beryllium selenide BeSe (F-43m), under [110] uniaxial tensile stress; PBEsol (remark: not checked against measurements); engineering strain corresponding to the ideal tensile strength: 27.5 %
intermetallic PtAl₂ (Fm-3m), fluorite structure, uniaxial tension along [211], all other stress components relaxed; r2SCAN (remark: not checked against measurements; in r2SCAN an instability sets in before the peak); engineering strain corresponding to the ideal tensile strength: 8.1 %
titanium oxide TiO₂ (P4₂/mnm), rutile structure, uniaxial tensile stress along [100]; RPBE (remark: not checked against measurements; in r2SCAN an instability sets in before the peak); engineering strain corresponding to the ideal tensile strength: 25 %
intermetallic ZrAl₃ (I4/mmm), D0₂₃, [001] uniaxial tensile stress, other stress components relaxed to zero; PBEsol (remark: not checked against measurements; in r2SCAN an instability sets in before the peak); engineering strain corresponding to the ideal tensile strength: 18.8 %
molybdenum carbide Mo₂C (Pbcn), ζ-Fe₂N-type, axis choice a < c < b, pulled along [010] under uniaxial-stress conditions; r2SCAN (remark: not checked against measurements; the functionals may not fail in the same way; in r2SCAN an instability sets in before the peak); engineering strain corresponding to the ideal tensile strength: 17.5 %
rhodium silicide RhSi (P2₁3), B20 structure, tension along [111], transverse stresses relaxed; r2SCAN (remark: not checked against measurements); engineering strain corresponding to the ideal tensile strength: 20 %
Pt (Fm-3m), under [111] uniaxial tensile stress; r2SCAN (remark: not checked against measurements; a lower, probably false magnetic state was set aside; sensitive to the electronic smearing; in r2SCAN an instability sets in before the peak); engineering strain corresponding to the ideal tensile strength: 25 %
indium nitride InN (P6₃mc), B4 structure, tensile axis ∥ [10-10], uniaxial stress state; r2SCAN (remark: not checked against measurements); engineering strain corresponding to the ideal tensile strength: 16.9 %
zinc sulfide ZnS (P6₃mc), B4 structure, tensile axis ∥ [2-1-10], uniaxial stress state; RPBE (remark: not checked against measurements); engineering strain corresponding to the ideal tensile strength: 22.5 %
ZrN (Fm-3m), in tension along [111], other stresses relaxed; RPBE (remark: not checked against measurements; in r2SCAN an instability sets in before the peak); engineering strain corresponding to the ideal tensile strength: 42.5 %
intermetallic Mo₃Al (Pm-3n), Cr₃Si-type phase, stretched in the [111] direction under uniaxial stress conditions; RPBE (remark: not checked against measurements); engineering strain corresponding to the ideal tensile strength: 21.3 %
lithium fluoride LiF (Fm-3m), under [100] uniaxial tensile stress; PBEsol (remark: not checked against measurements; in r2SCAN an instability sets in before the peak); engineering strain corresponding to the ideal tensile strength: 17.5 %
intermetallic Ni₂Al₃ (P-3m1), D5₁₃ structure, uniaxial tension along [0001], all other stress components relaxed; PBEsol (remark: not checked against measurements); engineering strain corresponding to the ideal tensile strength: 20 %
V (Im-3m), under [111] uniaxial tensile stress; r2SCAN (remark: not checked against measurements; in r2SCAN an instability sets in before the peak); engineering strain corresponding to the ideal tensile strength: 37.5 %
Co (P63/mmc), in tension along [2-1-10], other stresses relaxed; PBEsol (remark: not checked against measurements; the functionals may not fail in the same way); engineering strain corresponding to the ideal tensile strength: 8.1 %
zirconium oxide ZrO₂ (P2₁/c), baddeleyite, a < b < c, β = 99°, uniaxial tensile stress along [100]; RPBE (remark: not checked against measurements; the functionals may not fail in the same way; the crystal gives way abruptly); engineering strain corresponding to the ideal tensile strength: 6.2 %